- Sc$_{3}$As$_{2}$S (space group P$\bar{3}$m1), (10$\bar{1}$0) surface plane, 13.1 Å film: PBEsol surface energy 1.96 J/m2
- AuSn (space group Pnma), (100) surface plane, 17.3 Å film: r2SCAN+rVV10 density of states within about 0.2 eV of the Fermi level 0.421 states/eV per atom
- Cu$_{2}$InAlSe$_{4}$ (space group I$\bar{4}$2m), (100) surface plane, 8.5 Å film: HSE06 electron affinity 4.04 eV
- Ba$_{2}$CaPt$_{7}$B$_{2}$ (space group C2/m), neutral B vacancy (VB), 36-atom cell: HSE06 density of states within about 0.4 eV of the Fermi level 0.239 states/eV per atom
- CoCu$_{2}$Al$_{4}$ (space group C2/m), (100) surface plane, 12.5 Å film: r²SCAN theoretical band gap 0.00 eV
- Ca$_{2}$Ta$_{2}$O$_{7}$ (space group Fd$\bar{3}$m), Co-on-Ca substitution (CoCa), 1 in 8: HSE06 (remark: doubtful) theoretical widest gap near the Fermi level 3.642 eV
- Zr$_{6}$MoRh (space group I4/mmm): PET-OMAD-S (machine-learned potential) bulk modulus 103 GPa
- Na$_{2}$Sb$_{2}$Se$_{3}$S (space group Pm): HSE06 mean distance from Se to its 6 nearest neighbours 2.953 Å, mean distance from S to its 6 nearest neighbours 2.882 Å
- Sc$_{3}$Ni$_{4}$Ge$_{4}$ (space group Immm), Si-on-Ge substitution (SiGe) (9-fold site), 1 in 12: r²SCAN substitution energy -0.06 eV
- LaCuRhGe$_{2}$ (space group I$\bar{4}$m2), (100) surface plane, 8.4 Å film: HSE03 work function 3.69 eV
- Sr$_{3}$RhIn$_{3}$Sn$_{2}$ (space group P$\bar{6}$2m), (10$\bar{1}$0) surface plane, 13.3 Å film: r2SCAN+SOC density of states within about 0.2 eV of the Fermi level 0.613 states/eV per atom
- Pt$_{5}$GaP (space group P4/mmm), Cd-on-Ga substitution (CdGa), 1 in 4: PET-OMat-S (machine-learned potential) substitution energy 0.68 eV